Calculated properties

## polar orthorhombic (Pca21) ZrO2 with N on 3.12% of the anion sites and compensating vacancies on 1.56% of the O sites, (001)-oriented film, 0% biaxial strain, Zr32O61N2 supercell
PBEsol results
remark: not checked against measurements
direction-averaged clamped-strain static permittivity: 26.2
static dielectric constant normal to the film at fixed strain: 28.0
tr(ε∞)/3: 5.61
static relative permittivity εr along the long axis a at constant strain: 22.7
clamped static relative permittivity along b: 27.9
κ along the polar axis c (static, fixed strain): 28.0

## strontium-doped tetragonal ZrO2 (space group P42/nmc) with Sr on 6.25% of its cation sites and compensating vacancies on 3.12% of its O sites, in-plane lattice fixed to the polar phase's (111) plane at -2% biaxial strain, most stable orientation of this phase, one Zr30Sr2O62 special quasirandom structure
PBEsol results
remark: the same calculation in r2SCAN+rVV10 missed its lab check; the tetragonal cell is distorted, and is tetragonal only on average; linear only in small fields; functionals disagree widely
direction-averaged clamped-strain static permittivity: 219.4
static εzz at fixed strain, z along the film normal and the fourfold axis at about 55° to z: 80.9
smallest principal value of εr^S (static): 26.5
intermediate principal value of the clamped static dielectric tensor: 35.0
largest eigenvalue of the static dielectric tensor at fixed strain: 596.8